Simulation summary

| Formula | Symmetry | Case | Theory | avg. distance from Cl to its 6 NNs [Å] |
|---|---|---|---|---|
| orthorhombic In2BrCl | Pmmm | (3,3) superlattice | PBEsol | 3.157 |